First-principles data

ScNb₄GaSi₃ (P1̄), temperature: 1600; PET-MAD, by classical dynamics at 300 K; αL(300 K) from MD with a universal MLIP: 9.6 10⁻⁶/K